Computed values

Q: What does r²SCAN give for B2 TiRu (+3% uniaxial strain along [001]) (remark: doubtful)?
A: The energy relative to the unstrained cell is 13.66 meV/atom.